Computed values

crystal, symmetry, method, width of the photon-energy range with hyperbolic dispersion [eV], mean imaginary part of the interband dielectric function from 800 to 2500 nm
MgPtRh2, "Imma, No. 74", DFT (r2SCAN), 0.00, 63
VW6Mo, P4/mmm, DFT (r2SCAN), 0.00, 28
Mg4Pt5Sb4, "R3m, No. 160", DFT (r2SCAN), 0.00, 32
Co8In, "I4/mmm, No. 139", DFT (r2SCAN), 0.00, 43
Zr4NS5, C2/m, DFT (r2SCAN), 0.67, 3.6
Ca2Ga3MgPt2, "Cm, No. 8", DFT (r2SCAN), 0.00, 36
Au3Ba2IrSn4, "P-4m2, No. 115", DFT (r2SCAN), 0.00, 30
IrRh3, "I4/mmm, No. 139", DFT (r2SCAN), 0.00, 65